DFT results

The Re_Ru defect in Na4RuH6 in R-3c, No. 167 (1/4 substitution) was studied in DD-PBE0 (remark: doubtful), where its calculated widest gap near the Fermi level equals 2.659 eV.
Sb4As2TeSe3 in Cm, No. 8 was studied in r²SCAN+D3(BJ), where its formation energy equals -0.15 eV/atom.
Within HSE06, the (100) face of K2MnI5 in I4mm, No. 107 (8.3-Å-thick slab) is found to have a largest spin moment on one atom of 4.328 μB.
Within DD-r²SCANH, the Te_Ti defect in Ruddlesden-Popper Sr2TiO4 in I4/mmm, No. 139 (1/5 substitution) is found to have a calculated gap between filled and empty levels of 2.427 eV.
The Ca_Al× defect in Ca2RhAl3 in R-3m, No. 166 (supercell of 24 atoms) was studied in mBEEF, where its density of states within about 0.4 eV of the Fermi level equals 0.484 states/eV per atom.
WMo2Al in Fm-3m, No. 225 was studied in SCAN, where its density of states within about 0.4 eV of the Fermi level equals 0.814 states/eV per atom.
The Cd_i× defect in Cd4ZnS4Te in Imm2, No. 44 (supercell of 30 atoms) was studied in HSE06, where its calculated widest gap near the Fermi level equals 0.596 eV and its calculated gap between filled and empty levels equals 0.000 eV.
Within PBEsol, the Vac_Fe× defect (site 2 of 2) in MgFe2 in P6_3/mmc, No. 194 (supercell of 36 atoms) is found to have a density of states within about 0.4 eV of the Fermi level of 1.006 states/eV per atom, a spin polarisation near the Fermi level of -10.93 %, a net spin moment of the cell of 37.81 μB and a largest spin moment on one atom of 2.041 μB.
Within PBEsol, the (010) face of CoNi5Zn6 in Cmmm, No. 65 (11.6-Å-thick slab) is found to have a work function of 4.63 eV.
The (110) face of chalcopyrite CuBSe2 in I-42d, No. 122 (9.3-Å-thick slab) was studied in HISS, where its ionization potential equals 6.18 eV.
Within r²SCAN, Cr3Pt2Au3 in Cmmm, No. 65 (remark: not the ground state) is found to have a bulk modulus of 157 GPa.
orthorhombic Ba2SiO4 in Pnma, No. 62 was studied in DD-r²SCANH, where its calculated widest gap near the Fermi level equals 7.957 eV and its calculated gap between filled and empty levels equals 7.957 eV.
Within r²SCAN, the (010) face of W4Mo2C3 in Cm, No. 8 (9.0-Å-thick slab) is found to have a surface energy of 3.24 J/m2.
Within optPBE-vdW, the Cd_Al defect in Mg3Pt3Al2 in P6_3/mcm, No. 193 (1/8 substitution) is found to have a density of states within about 0.4 eV of the Fermi level of 0.380 states/eV per atom.
Within PBEsol, Ba2SrRu3O9 in R-3m (remark: doubtful: the cell and its end members may not have kept one structure) is found to have an energy of mixing from BaRuO3 and SrRuO3 in the R-3m structure of 2.739 meV/atom.
Within r²SCAN+D3(BJ)-ATM, the Ta_Pd defect in Pd (with 1.85% tantalum) is found to have a density of states within about 0.4 eV of the Fermi level of 1.572 states/eV per atom.
The Ge_Sn defect in IrSn2 in Fm-3m, No. 225 (with 3.12% germanium) was studied in r²SCAN (remark: doubtful), where its density of states within about 0.4 eV of the Fermi level equals 0.440 states/eV per atom.
Within HSE06, Ba substituting for K (site 1 of 2) in K4Cu2PSb in Amm2 (1 in 16) is found to have a calculated widest gap near the Fermi level of 1.633 eV and a calculated gap between filled and empty levels of 0.000 eV.
Within SevenNet-0 (machine-learned potential), the In_Nb defect in Sr2NbO4 in I4/mmm, No. 139 (1/5 substitution) is found to have a substitution energy of 1.93 eV.
Within PBEsol, the (101) face of scheelite LuVO4 (9.0-Å-thick slab) is found to have an electron affinity of 3.31 eV.
Sb substituting for P (site 3 of 4) in In5Ga3P4As4 in R3m (1 in 12) was studied in r²SCAN+D3(BJ), where its calculated widest gap near the Fermi level equals 0.342 eV and its calculated gap between filled and empty levels equals 0.342 eV.
Within TASK, the Cs_Rb defect in RbK2TeH in P4/mmm, No. 123 (with 25% cesium) is found to have a calculated widest gap near the Fermi level of 4.886 eV and a calculated gap between filled and empty levels of 4.886 eV.
Within r²SCAN+SOC, the C_i× defect in Mg2Rh4SnGe in P4/mmm, No. 123 (supercell of 32 atoms) is found to have a density of states within about 0.4 eV of the Fermi level of 0.474 states/eV per atom.
The Mg_Ta× defect in Mg4Ta3MnN8 in R-3m, No. 166 (32-atom cell, chemical potentials of the pure elements) was studied in r²SCAN+rVV10 (remark: doubtful: it includes the strain energy of another functional's geometry), where its formation energy equals 0.47 eV.